1. TiGeO4 (Cmmm), +1% biaxial strain in the (010) plane, other dimensions held: DFT (PBEsol) (remark: without LO-TO splitting) highest phonon wavenumber at q = 0 (without LO–TO splitting) 780 cm^-1
2. ordered SnS0.5Te0.5 (P4/mmm, No. 123), at 0.5 GPa: r2SCAN meta-GGA (remark: without LO-TO splitting) highest phonon wavenumber at q = 0 (without LO–TO splitting) 101 cm^-1